Computed values

the reactant complex of the gas-phase protolysis WH2Cp2 + CH3CH2OH → WH2(CH3CH2O)Cp + CpH, singlet by ωB97X-D3(BJ) → W-C distance (bond that the reaction breaks) 2.23 Å, W-C Mayer bond order (bond that the reaction breaks) 2.52, H-O distance (bond that the reaction breaks) 0.98 Å, H-O Mayer bond order (bond that the reaction breaks) 0.92, W-O distance (bond that the reaction forms) 3.70 Å, W-O Mayer bond order (bond that the reaction forms) 0.00
homogeneous gas reaction W(CH$_{3}$)$_{6}$ + SiCl$_{2}$ → W(SiCl$_{2}$CH$_{3}$)(CH$_{3}$)$_{5}$ (bond insertion) by ωB97X-D3(BJ) → W-C distance (reacting bond in the first reactant) 2.13 Å, W-C Mayer bond order (reacting bond in the first reactant) 1.09, Hirshfeld charge on the W in the first reactant 0.64 e